Calculated properties

According to r²SCAN and HSE06, CuZn2TeO6 in P21/c has a frequency of the most intense IR-active phonon of 445 cm⁻¹, an intensity of the strongest IR band of 653 km/mol, a total intensity of the IR-active modes of 6197 km/mol and an ω_LO,max of 802 cm⁻¹.
At the r2SCAN level, WPt2 in Immm shows a resistivity temperature coefficient α at 300 K of 0.35 % per K, a volume resistivity at 77 K of 2.9 μΩ-cm, a resistivity of a 8 nm nanowire along the most favorable of the three axes at 300 K of 13 μΩ-cm, a current-weighted MFP at 300 K of 6.5 nm, a transport relaxation time τ_tr (Drude model, 300 K) of 8.2 fs and an electronic heat conductivity λ_e at 300 K by the Wiedemann–Franz–Lorenz law of 45 W/(m·K).
At the r2SCAN level, YF3 in Cmcm (at 300 K) shows a phonon frequency below which 50% of the heat is carried of 94 cm⁻¹ and a phonon frequency below which 90% of the heat is carried of 217 cm⁻¹.
According to r²SCAN+rVV10 and r²SCAN, TeSe3O in P1, no. 1 has a frequency of the most intense IR-active phonon of 566 cm⁻¹, an intensity of the strongest IR band of 702 km/mol, a total intensity of the IR-active modes of 2603 km/mol and an ω_LO,max of 660 cm⁻¹.